ωB97M-V//r2SCAN+rVV10 run on amorphous Ta2O5 surface with an OH density of 4.7 nm⁻², reaction [C4H9S]* + Ru(tmm)(CO)3 → [C4H9S]Ru(tmm)(CO)2* + CO (Ru(tmm)(CO)3 = tricarbonyl(trimethylenemethane)ruthenium) at a full inhibitor layer of butanethiol (bound by BuSH + OH* → C4H9S* + H2O; 3.1 per nm²), less one molecule per cell,, lateral cell area: 1.27 nm² (remark: not checked against measurements; one patch of a glass that a learned potential made; the slab has a lower form) finished: reaction energy (from the separated reactants to the adsorbed products) = 0.40 eV, reaction energy (from the separated reactants to the separated products) = 0.56 eV